Calculated properties

r²SCAN gives CsCl-type LaTl (space group #221) a phonon cutoff energy of 16 meV.
r²SCAN predicts that PtB (space group #164) has a phonon cutoff energy of 85 meV.
r²SCAN gives LaPdP (space group #194) a phonon cutoff energy of 40 meV.
r²SCAN predicts that Pt<sub>4</sub>Si (space group #129) has a phonon cutoff energy of 52 meV.
r²SCAN gives ScCd<sub>3</sub> (space group #194) a phonon cutoff energy of 26 meV.
r²SCAN predicts that Ni3Sn-type LaAl<sub>3</sub> has a phonon cutoff energy of 41 meV.
r²SCAN predicts that ThPt (space group #63) has a phonon cutoff energy of 17 meV.
PBEsol + spin-orbit coupling gives C49 HfSi<sub>2</sub> a phonon cutoff energy of 56 meV.
r²SCAN gives ScZn12 (space group I4/mmm) a phonon cutoff energy of 37 meV.
PBEsol + spin-orbit coupling predicts that SnTa<sub>3</sub>S<sub>6</sub> (space group #193) has a phonon cutoff energy of 47 meV.
PBEsol + spin-orbit coupling predicts that TiP-type HfAs (space group P63/mmc) has a phonon cutoff energy of 32 meV.
PBEsol on HSE06 bands + spin-orbit coupling predicts that holes in Mg2GeO4 (space group Fd-3m) has a phonon cutoff energy of 100 meV.